Calculated properties

| compound | symmetry | case | experiment | theory | remark | result |
|---|---|---|---|---|---|---|
| ordered ScSe$_{0.8}$S$_{0.2}$(1 1 0) surface | I4/m | 12.0 Å thick | - | HSE06 | doubtful: it includes the strain energy of another functional's geometry | E$_{surf}$ 0.67 J m⁻² |
| Ca2 S1 | R-3m | neutral Ca vacancy (3-fold site), 24-atom cell, Ca-rich growth conditions | - | PET-MAD-S 1.6 (machine-learned potential) | - | E$_{f}$ 1.65 eV |
| ZnGeN$_{2}$ (zinc germanium nitride) | R3m | (11-20)-oriented surface, 8.0 Å thick | bulk ZnGeN2 (Pna21): band gap 3.3 eV (approximate value) | HSE06 | - | theoretical band gap 1.42 eV |
| Pd3 V1(1 1 1) surface | Pm-3m | 4.4 Å thick | - | HSE06 | - | theoretical band gap 0.00 eV |
| Pt3SSe3Te2 | Cm | (010) surface, 3.9 Å film | - | HSE06 | - | theoretical band gap 1.12 eV |
| Rh3In4 | R-3m | (0001) surface, 14.5 Å film | - | HSE12s | - | DOS near E$_{F}$ (about ±0.2 eV) 0.408 states/eV per atom |
| copper molybdate-III(0 1 0) surface | - | 4.8 Å thick | - | PBEsol | not the ground state; doubtful | E$_{surf}$ 0.40 J m⁻² |
| N4 Ta1 W3 | P-6m2 | C incorporated on the N sublattice (next to 3 Ta and 3 W), 1 of 16 replaced | - | HSE06 | doubtful: the cell isn't fully relaxed | DOS near E$_{F}$ (about ±0.4 eV) 0.233 states/eV per atom |
| Ga2 Pt1 Si1 Sr1 | Fmm2 | - | - | PBEsol | - | DOS near E$_{F}$ (about ±0.4 eV) 0.401 states/eV per atom |
| Mo3 Nb1 V1(0 0 1) surface | Cmcm | 4.4 Å thick | - | BEEF-vdW | doubtful: it includes the strain energy of another functional's geometry | E$_{surf}$ 2.73 J m⁻² |
| Al7 Cu2 Ni1 Pt2 | Cm | neutral antisite Al on the Cu sublattice (next to 5 Al and 3 Ni), 36-atom supercell | - | r2SCAN | doubtful | DOS near E$_{F}$ (about ±0.4 eV) 0.414 states/eV per atom |
| cinnabar-type HgSe | P3221 | Si substituting for Se, 1 in 12 | undoped HgSe (F-43m): band gap 0.0 eV (zero-gap material) | HSE06+D3(BJ) | doubtful | theoretical widest gap in the density of states around E$_{F}$ 0.491 eV |
| InGaWO6 | P-421m | (100) surface, 9.4 Å film | - | mBEEF | - | electron affinity 5.83 eV |
| N1 Nb1 O2 Sr1 | Ima2 | As incorporated on the N sublattice, 1 of 6 replaced | - | optB88-vdW | doubtful: it includes the strain energy of another functional's geometry | substitution energy E$_{sub}$ 3.69 eV |
| Ga2 Mn2 Sn1(0001) surface | P-3m1 | 14.9 Å thick | - | PBEsol | - | DOS near E$_{F}$ (about ±0.2 eV) 0.685 states/eV per atom; spin polarization ratio near the Fermi energy -33.20 %; maximum local spin moment 2.648 Bohr magnetons |
| Cl6 Cu2 Sn1 | R-3 | - | - | rVV10 | doubtful: the gap is so narrow that the bands may be inverted | harmonic mean of the directional hole effective masses 3.505 m_0 |
| Al3 Ga4 N5 P2 | Cm | Hg incorporated on the Ga sublattice (site 3 of 4), 1 of 8 replaced | - | mBEEF | doubtful | net spin magnetization integrated over the cell 0.000 Bohr magnetons; maximum local spin moment 0.000 Bohr magnetons |
| CaOBr | - | Te substituting for Br in a sheet, 1 in 8 | - | HSE06 | doubtful: two programs disagree under PBEsol | theoretical widest gap in the density of states around E$_{F}$ 1.464 eV |
| Pd1 Si1 Zr1 | Pnma | - | - | vdW-DF3-opt2 | - | theoretical HOMO-LUMO gap 0.000 eV |
| Co2 Ga3 V1 | P4/mmm | - | - | PBEsol | - | volume per atom 12.2 Å^3/atom |
| Ni5PbAs | P4/mmm | - | - | PBEsol | - | volume per atom 13.1 Å^3/atom |
| Au3 Ba2 Mg1 Zn4 | P-4m2 | - | - | PBEsol | - | lattice parameter a 4.427 Å; c-axis lattice parameter 11.37 Å |
| ordered GaTe$_{0.25}$Se$_{0.375}$S$_{0.375}$ | P1 | neutral Ga vacancy (site 5 of 8), 32-atom supercell | - | r2SCAN+D3(BJ) | - | average displacement of first-nearest-neighbor atoms away from the defect site -0.237 Å; maximum change in position of a host atom 1.200 Å |
| As1 Ba1 Nb1 | P4/nmm | neutral O in an interstitial position, 24-atom simulation cell, with respect to the elemental phases | - | r2SCAN+D3(BJ) | - | E$_{f}$ -4.33 eV |
| Cl6 K2 S1 | Fm-3m | neutral antisite Cl on the S sublattice, 36-atom simulation cell, with respect to the elemental phases | - | PBEsol | - | E$_{f}$ 3.12 eV |
| Br2 Cs1 O1 Rb3 | Immm | - | - | HSE06 | - | volume per atom 39.5 Å^3/atom |
| B3 Ga2 N5 | Cm | - | - | CAM-B3LYP | - | theoretical widest gap in the density of states around E$_{F}$ 7.479 eV; theoretical HOMO-LUMO gap 7.479 eV |
| Ge1 Mn3 Nb2 | R-3m | - | - | HSE06 | doubtful: the cell isn't fully relaxed | enthalpy of formation 0.06 eV per atom |
| Ru2IrRhCo5Pt | Cm | - | - | MACE-MPA-0 (machine-learned potential) | - | modulus of rigidity (Hill average) 130.9 GPa; Hill Young's modulus E$_{H}$ 333.1 GPa; highest zone-center phonon frequency of the computed cell 221.5 cm^-1; ΔE$_{mix}$ vs. C2/m Ru$_{2}$Ir$_{2}$Co$_{5}$Pt and C2/m Ru$_{2}$Rh$_{2}$Co$_{5}$Pt -0.025 meV/atom; Poisson's ratio ν$_{H}$ in the Hill approximation 0.272; polycrystalline longitudinal elastic wave velocity v$_{l}$ 5.752 km/s |
| Ge1 Hf1 Pt1 | P-62m | - | - | LDA | doubtful: it includes the strain energy of another functional's geometry | enthalpy of formation -0.92 eV per atom |
| C1 Si13 | Imm2 | - | - | PBEsol | - | modulus of rigidity (Hill average) 64.92 GPa; Hill Young's modulus E$_{H}$ 159.9 GPa; Poisson's ratio ν$_{H}$ in the Hill approximation 0.232; empirical Vickers hardness estimate 9.802 GPa |
| ordered Sn$_{0.25}$Si$_{0.25}$Ge$_{0.5}$ | P3m1 | - | - | r2SCAN | doubtful | DOS near E$_{F}$ (about ±0.4 eV) 0.165 states/eV per atom |